RPBE ΔSCF on r²SCAN+rVV10 geometries run on p(2×1)-O/W(110) (0.5 ML, threefold hollow), surface W atom (bonded to 2 O and 10 W, and to C of the adsorbate; 1.1 Å below the adsorbate-free surface's top heavy atom) beside the adsorbed product of the step AlMe3 → AlMe2* + Me*, coverage 0.88 per nm² (remark: its lab check passed, but had no case like this; the product may have lower forms) finished: BE(W 4f7/2) relative to the Fermi edge with single-line experimental calibration = 31.82 eV, XPS chemical shift of W 4f7/2 from the substrate component = 0.43 eV
PBEsol run on lone Cu adatom at a step of V(110) whose edge runs along a close-packed row (remark: the same calculation in r2SCAN+rVV10 missed its lab check on barriers; a lower route may have been missed) finished: activation energy for step descent via the exchange mechanism, starting at the upper edge = 0.500 eV